DFT results

Task: estimate the HSE result for a Tc_Zr center in monoclinic zirconium(IV) oxide in P21/c (charge -3, spin 1, about C1 symmetry, nucleus: Zr with 7 O at 2.05 to 2.29 Å, 3.19 Å from the atom with the most spin) (remark: this charge is never the stable one; the ground state is unsure).
Answer: atomic spin population (Voronoi partitioning) 0.003 electrons, integrated s spin density inside the atomic PAW sphere 0.002 electrons and atomic d spin population ρd (PAW sphere) 0.002 electrons